First-principles data

| crystal | space group | method | efficiency of a flat lens's zone at 365 nm [%] |
|---|---|---|---|
| aluminum nitride (AlN) | Fm-3m, cubic | Meep, on r²SCAN with the gap of HSE06 | 69.2 |
| Sc₂GeO₅ | C2/c, monoclinic | Meep, on r²SCAN with the gap of HSE06 | 45.7 |
| strontium pyrotantalate (Sr₂Ta₂O₇) | Cmcm, orthorhombic | Meep, on r²SCAN with the gap of HSE06 | 62.5 |
| CaMg2N2 | P-3m1 | Meep, on r²SCAN with the gap of HSE06 | 57.9 |
| Ag₂BeSiTe₄ | I-4, tetragonal | Meep, on r²SCAN with the gap of HSE06 | 11.7 |
| Mg₂Sn₂AsP₃ | C2, monoclinic | Meep, on r²SCAN with the gap of HSE06 | 12.2 |
| BaCaZr₂O₆ | Imm2, orthorhombic | Meep, on r²SCAN with the gap of HSE06 | 65.1 |
| CaHfN2 | R-3m | Meep, on r²SCAN with the gap of HSE06 | 13.4 |
| Lu₃AlO₆ | R-3, rhombohedral | Meep, on r²SCAN with the gap of HSE06 | 49.4 |
| monoclinic bismuth scandate | - | Meep, on r²SCAN with the gap of HSE06 | 86 |
| G-lanthanum disilicate | P2₁/c, monoclinic | Meep, on r²SCAN with the gap of HSE06 | 34.9 |